Calculations on the bcc Mo Σ11 (332)[1-10] symmetric tilt grain boundary containing As (solute coverage of one atom per 0.93 nm²) with RPBE (remark: only its sign in r2SCAN was checked against measurements) yield a change in ideal work of separation per segregant atom, Rice-Wang thermodynamic model, segregant at its most favourable site on either fracture surface (negative if embrittling) of -1.97 eV.
With RPBE, we obtain for F in an interstitial site at the Ti(0001)/B20 CoSi(001) coincidence interface (Γ = 1/1.15 atoms/nm², 6:15 interface supercell, twisted by 0°, Ti lattice strained 3.4% and -0.5%) (remark: the same calculation in r2SCAN missed its lab check; an idealized interface, with no sites tried inside the Ti; the partner has distorted; a lower, rearranged form isn't counted; the interface was relaxed in a higher electronic state; the conductor would break within itself first) a ΔW_sep per solute atom (Rice-Wang), solute on the Ti fracture surface, negative for embrittlement of -2.07 eV.
Calculations on substitutional C on an Si site at the coincidence interface between tetragonal MoSi2(110) and TiN(001) (A = 1.06 nm² per solute, coincidence lattice of 6:12 surface meshes, azimuthal rotation 1.7°, TiN strained by 2.7% and -3.8%) with RPBE (remark: the same calculation in r2SCAN missed its lab check; an idealized interface, with no sites tried inside the TiN) yield an effect of solute on work of separation, per solute atom, Rice-Wang (positive = cohesion-enhancing, negative = embrittling), MoSi2-side fracture surface carrying the solute of 0.49 eV.
With DFT-r2SCAN, we obtain for substitutional Ta on the Sc site at the Σ5 (310)[001] symmetric tilt grain boundary in L1₂-ordered Al3Sc (solute coverage of one atom per 1.06 nm²) (remark: not checked against measurements) a change in ideal work of separation per segregant atom, Rice-Wang thermodynamic model, segregant at its most favourable site on either fracture surface (negative if embrittling) of 0.16 eV, a solute-induced change in work of separation, with the solute at its most stable site on either fracture surface of 0.02 J m⁻² and an energy to transfer the solute from a substitutional site in bulk Al3Sc to its most stable site on either fracture surface of -0.32 eV.
Calculations on interstitial F at the coincidence interface of Al-terminated θ-CuAl2(001) with Ti(0001) (Γ = 1/1.08 atoms/nm², 3:15 interface supercell, twisted by 15°, Ti lattice strained 0.1% and -3.6%) with DFT-PBEsol (remark: the same calculation in r2SCAN missed its lab check; an idealized interface, with no sites tried inside the Ti; the partner has distorted; may depend strongly on the coverage; the interface was relaxed in a higher electronic state; the conductor would break within itself first; the fracture surfaces are metastable) yield an effect of solute on work of separation, per solute atom, Rice-Wang (positive = cohesion-enhancing, negative = embrittling), CuAl2-side fracture surface carrying the solute of -0.87 eV.
With DFT-PBEsol, we obtain for Pd at the Σ11 (332)[1-10] symmetric tilt grain boundary of fcc Cu (solute coverage of one atom per 1.20 nm²) (remark: only its sign in r2SCAN was checked against measurements) a change in ideal work of separation per segregant atom, Rice-Wang thermodynamic model, segregant at its most favourable site on either fracture surface (negative if embrittling) of 0.11 eV.
Calculations on Sc at the coincidence interface of Cu(111) with N-terminated TiN(111) (one solute atom per 0.66 nm², matched at 4:3 surface cells, rotated by 30°, TiN strained by -2.4% and -2.4%) with RPBE (remark: the same calculation in r2SCAN missed its lab check; an idealized interface, with no sites tried inside the TiN; the two sides sheared, so it depends on the coverage) yield a ΔW_sep per solute atom (Rice-Wang), solute on the Cu fracture surface, negative for embrittlement of 2.28 eV.
Calculations on Cu substituting for W at the tetragonal WSi2(110)/Ta-terminated WC-type TaN(0001) coincidence interface (A = 0.71 nm² per solute, coincidence lattice of 4:9 surface meshes, azimuthal rotation 0.2°, TaN strained by 3.1% and 2.3%) with RPBE (remark: the same calculation in r2SCAN missed its lab check; an idealized interface, with no sites tried inside the TaN; the conductor would break within itself first) yield an effect of solute on work of separation, per solute atom, Rice-Wang (positive = cohesion-enhancing, negative = embrittling), TaN-side fracture surface carrying the solute of 0.08 eV.
Calculations on Ru-site Co at the commensurate RuAl(110)/TiN(111) heterointerface, N-terminated on the TiN side (A = 1.64 nm² per solute, coincidence lattice of 13:21 surface meshes, azimuthal rotation 11.3°, TiN strained by 1.7% and -1.2%) with DFT-r2SCAN (remark: this method missed its lab check; an idealized interface, with no sites tried inside the TiN; may not be fully relaxed; the host has moments that may be an artifact) yield an effect of solute on work of separation, per solute atom, Rice-Wang (positive = cohesion-enhancing, negative = embrittling), RuAl-side fracture surface carrying the solute of 0.38 eV and a change in interfacial work of separation ΔW_sep per area, solute on the RuAl side after fracture of 0.04 J m⁻².
Calculations on Mg-for-Si substitution at the Si-terminated CoSi2(111)/N-terminated TaN(0001) (WC-type) CSL interface (A = 0.86 nm² per solute, coincidence lattice of 7:12 surface meshes, azimuthal rotation 10.9°, TaN strained by -2.2% and -2.2%) with RPBE (remark: the same calculation in r2SCAN missed its lab check; an idealized interface, with no sites tried inside the TaN; a lower structure may exist; the clean interface may be only metastable; the conductor would break within itself first; the fracture surfaces are metastable) yield an effect of solute on work of separation, per solute atom, Rice-Wang (positive = cohesion-enhancing, negative = embrittling), CoSi2-side fracture surface carrying the solute of 0.36 eV.
With RPBE+D4, we obtain for interstitial N at the coincidence interface of Si-terminated CoSi2(111) with two sheets of graphene (solute density one per 1.10 nm², 3:7 coincidence cell, 10.9° rotation, graphene strained by 0.1% and 0.1%) (remark: the same calculation in r2SCAN missed its lab check; an idealized interface, with no sites tried inside the graphene) an effect of solute on work of separation, per solute atom, Rice-Wang (positive = cohesion-enhancing, negative = embrittling), CoSi2-side fracture surface carrying the solute of -0.01 eV.
With DFT-r2SCAN, we obtain for interstitial N at the metastable form of the coincidence interface of C54 TiSi2(001) with N-terminated wurtzite AlN(000-1) (0.79 nm² per solute atom, 4:9 coincidence of surface unit cells, 0.1° in-plane rotation, strain in AlN of 2.5% and 1.9%, a-axis shortest and c-axis longest) (remark: this method missed its lab check; an idealized interface, with no sites tried inside the AlN; the clean interface may be only metastable; the fracture surfaces are metastable; the conductor would break within itself first) an effect of solute on work of separation, per solute atom, Rice-Wang (positive = cohesion-enhancing, negative = embrittling), TiSi2-side fracture surface carrying the solute of 0.01 eV and a change in interfacial work of separation ΔW_sep per area, solute on the TiSi2 side after fracture of 0.00 J m⁻².
With DFT-r2SCAN, we obtain for the Ru(0001)/bcc Ta(110) CSL heterointerface containing Ge (Γ = 1/0.76 atoms/nm², 6:5 interface supercell, twisted by 19.5°, Ta lattice strained 0.2% and -1.8%) (remark: this method missed its lab check; an idealized interface, with no sites tried inside the Ta; the conductor would break within itself first) a ΔW_sep per solute atom (Rice-Wang), solute on the Ru fracture surface, negative for embrittlement of -1.15 eV and a W_sep(segregated) − W_sep(clean), solute on the Ru free surface of -0.24 J m⁻².
With DFT-PBEsol, we obtain for aluminum at the coincidence-lattice interface of rhodium (111) with the (0001) face of β-phase Si3N4 (A = 1.56 nm² per solute, coincidence lattice of 25:3 surface meshes, azimuthal rotation 30°, Si3N4 strained by 2% and 2%) (remark: the same calculation in r2SCAN missed its lab check; an idealized interface, with no sites tried inside the Si3N4; the fracture surfaces are metastable; includes a transfer of charge that parted faces wouldn't have) an effect of solute on work of separation, per solute atom, Rice-Wang (positive = cohesion-enhancing, negative = embrittling), Si3N4-side fracture surface carrying the solute of 0.56 eV.
With DFT-r2SCAN, we obtain for O solute atom at a CSL interface of Cu(111) and Mo(110) (Γ = 1/1.11 atoms/nm², 10:8 interface supercell, twisted by 5.3°, Mo lattice strained 0.3% and -1.7%) (remark: this method missed its lab check; an idealized interface, with no sites tried inside the Mo; the conductor would break within itself first) a ΔW_sep per solute atom (Rice-Wang), solute on the Cu fracture surface, negative for embrittlement of -0.28 eV and a W_sep(segregated) − W_sep(clean), solute on the Cu free surface of -0.04 J m⁻².
With DFT-PBEsol, we obtain for Mn replacing Al at the coincidence interface between Al3Sc(111) and Ti(0001) (Γ = 1/0.87 atoms/nm², 1:4 interface supercell, twisted by 0°, Ti lattice strained -1.6% and -1.6%) (remark: the same calculation in r2SCAN missed its lab check; an idealized interface, with no sites tried inside the Ti; the conductor would break within itself first) an effect of solute on work of separation, per solute atom, Rice-Wang (positive = cohesion-enhancing, negative = embrittling), Al3Sc-side fracture surface carrying the solute of 0.15 eV.
Calculations on Ta substituting for Al at the Σ3 (112)[1-10] symmetric tilt grain boundary in CsCl-type IrAl (one solute atom per 0.88 nm²) with RPBE (remark: not checked against measurements) yield an effect of solute on work of separation, per solute atom, Rice-Wang (positive = cohesion-enhancing, negative = embrittling), without solute rearrangement to other surface sites of 0.29 eV.
With DFT-r2SCAN, we obtain for zinc at the coincidence-lattice interface of molybdenum (110) with the (0001) face of β-phase Si3N4 (A = 1.05 nm² per solute, coincidence lattice of 15:2 surface meshes, azimuthal rotation 19.5°, Si3N4 strained by 3.6% and 1.5%) (remark: this method missed its lab check; an idealized interface, with no sites tried inside the Si3N4; the fracture surfaces are metastable) a ΔW_sep per solute atom (Rice-Wang), solute on the Mo fracture surface, negative for embrittlement of -0.24 eV and a W_sep(segregated) − W_sep(clean), solute on the Mo free surface of -0.04 J m⁻².
Calculations on Ru in place of Ni at the NiAl(110) / TaN(0001) (WC-type, Ta-terminated) coincidence interface (A = 1.51 nm² per solute, coincidence lattice of 13:20 surface meshes, azimuthal rotation 16.1°, TaN strained by 1.5% and -0.6%) with DFT-r2SCAN (remark: this method missed its lab check; an idealized interface, with no sites tried inside the TaN; the host has moments that may be an artifact; the conductor would break within itself first) yield an effect of solute on work of separation, per solute atom, Rice-Wang (positive = cohesion-enhancing, negative = embrittling), NiAl-side fracture surface carrying the solute of 0.21 eV and a change in interfacial work of separation ΔW_sep per area, solute on the NiAl side after fracture of 0.02 J m⁻².
Calculations on Mg at the coincidence interface of Ir(111) with β-Si3N4(0001) (one solute atom per 1.60 nm², matched at 25:3 surface cells, rotated by 30°, Si3N4 strained by 3.2% and 3.2%) with DFT-PBEsol (remark: the same calculation in r2SCAN missed its lab check; an idealized interface, with no sites tried inside the Si3N4; the fracture surfaces are metastable; includes a transfer of charge that parted faces wouldn't have) yield an effect of solute on work of separation, per solute atom, Rice-Wang (positive = cohesion-enhancing, negative = embrittling), Si3N4-side fracture surface carrying the solute of 0.75 eV.
With DFT-r2SCAN, we obtain for Zn substituting for Rh at the Σ3 (111)[1-10] symmetric tilt grain boundary in CsCl-type RhAl (one solute atom per 0.61 nm²) (remark: not checked against measurements; the fracture surfaces are metastable) a change in ideal work of separation per segregant atom, Rice-Wang thermodynamic model, segregant at its most favourable site on either fracture surface (negative if embrittling) of -1.22 eV, a solute-induced change in work of separation, with the solute at its most stable site on either fracture surface of -0.32 J m⁻² and an energy to transfer the solute from a substitutional site in bulk RhAl to its most stable site on either fracture surface of -2.54 eV.
Calculations on W on a Ni site at the Σ9 (221)[1-10] symmetric tilt grain boundary of CsCl-structured NiAl (solute coverage of one atom per 0.74 nm²) with DFT-r2SCAN (remark: not checked against measurements; the cut leaves faces that lie above the crystal's plain ones) yield a change in ideal work of separation per segregant atom, Rice-Wang thermodynamic model, segregant at its most favourable site on either fracture surface (negative if embrittling) of 0.16 eV, a solute-induced change in work of separation, with the solute at its most stable site on either fracture surface of 0.03 J m⁻² and an energy to transfer the solute from a substitutional site in bulk NiAl to its most stable site on either fracture surface of -0.63 eV.
Calculations on Zr at the coincidence-site interface formed by Cu(111) and 3C-SiC(-1-1-1) with C termination (A = 0.72 nm² per solute, coincidence lattice of 13:9 surface meshes, azimuthal rotation 13.9°, SiC strained by -1.4% and -1.4%) with DFT-r2SCAN (remark: this method missed its lab check; an idealized interface, with no sites tried inside the SiC; includes a transfer of charge that parted faces wouldn't have) yield an effect of solute on work of separation, per solute atom, Rice-Wang (positive = cohesion-enhancing, negative = embrittling), SiC-side fracture surface carrying the solute of -1.47 eV and a change in interfacial work of separation ΔW_sep per area, solute on the SiC side after fracture of -0.33 J m⁻².
With DFT-r2SCAN, we obtain for substitutional Mn on Si sites at the WSi2(110)/TiN(111) interface (tetragonal WSi2, Ti-terminated TiN) (A = 0.71 nm² per solute, coincidence lattice of 4:9 surface meshes, azimuthal rotation 0.2°, TiN strained by 1.2% and 0.4%) (remark: this method missed its lab check; an idealized interface, with no sites tried inside the TiN; the conductor would break within itself first) an effect of solute on work of separation, per solute atom, Rice-Wang (positive = cohesion-enhancing, negative = embrittling), WSi2-side fracture surface carrying the solute of -1.08 eV and a change in interfacial work of separation ΔW_sep per area, solute on the WSi2 side after fracture of -0.24 J m⁻².